Calculated properties

Within HSE06, a 2D slab of Mo1 Se4 W1 (remark: doubtful: the k-points may have missed a band edge, or a crossing of bands) is found to have a calculated E_gap of 0.34 eV.